Q: What does r²SCAN molecular dynamics give for one impact of a neutral 50 eV Ar atom on clean Si(100) surface with the p(2×2) buckled-dimer reconstruction (incident at 75° from the normal, on a line that passes 1.56 Å from Si at the top and 1.55 Å from Si 0.7 Å below the top, slab at 0 K, depths below the host's highest atom, negative above it) (remark: one trajectory, not a mean)?
A: The gain in potential energy (at 25.9 fs) is 0.39 eV, the gain in potential energy (at 30.1 fs) is 1.47 eV, the gain in potential energy (at 38.8 fs) is 4.23 eV, the gain in potential energy (at 52 fs) is 1.52 eV, the gain in potential energy (at 79.2 fs) is 2.86 eV and the gain in potential energy (at 106.1 fs) is 4.00 eV.